Compound, Symmetry, Case, Method, Barrier for electrons from GaAs by HSE06 at the most stable face [eV], Barrier for holes from GaAs by HSE06 at the most stable face [eV], Limiting barrier from GaAs by HSE06 [eV]
ScCrO3, Pnma, (121) surface, "band alignment (HSE06, as a correction to r²SCAN+U+rVV10)", 1.11, 1.79, 1.11